formula; symmetry; method; remark; ΔE_mix vs. R3 Ba3Y4O9 and R3 Ba3La4O9 [meV/atom]
Ba3La2Y2O9; R3, No. 146; hybrid DFT (HSE06); doubtful: it includes the strain energy of another functional's geometry; -6.246